Crystal, Theory, Result
Ir(CH2CHCHCH2)* + O* -> Ir(CH2CHCCH2)* + OH* on Ir (111), rev-vdW-DF2, "transition-state C–H bond length for the bond being broken 1.49 Å; length of the forming H-O bond in the transition state 1.18 Å; ν‡ (magnitude of the imaginary frequency, fixed slab) 1370 cm⁻¹; net QTAIM charge on the adsorbate in the transition state -0.54 e; zero-point energy correction to the forward activation energy -0.20 eV"
reaction Ru(C6H6)* + O* → Ru(cyclo[CCHCHCHCHCH])* + OH* on Ru(10-11), rev-vdW-DF2, "transition-state C–H bond length for the bond being broken 1.49 Å; length of the forming H-O bond in the transition state 1.21 Å; ν‡ (magnitude of the imaginary frequency, fixed slab) 1484 cm⁻¹; net QTAIM charge on the adsorbate in the transition state -0.95 e; zero-point energy correction to the forward activation energy -0.12 eV"
"H-transfer step from adsorbed CH2C(C)CH to the Mo(111) surface, CH2C(C)CH* → CHC(C)CH* + H*", rev-vdW-DF2, "transition-state C–H bond length for the bond being broken 1.57 Å; ν‡ (magnitude of the imaginary frequency, fixed slab) 943 cm⁻¹; net QTAIM charge on the adsorbate in the transition state -2.31 e; zero-point energy correction to the forward activation energy -0.14 eV"
dissociation of adsorbed CH3N(C)CHCH into adsorbed CH3N(C)CHC and H on the Al/Co-terminated CoAl(110) surface, rev-vdW-DF2, "transition-state C–H bond length for the bond being broken 1.65 Å; ν‡ (magnitude of the imaginary frequency, fixed slab) 667 cm⁻¹; net QTAIM charge on the adsorbate in the transition state -1.47 e; zero-point energy correction to the forward activation energy -0.12 eV"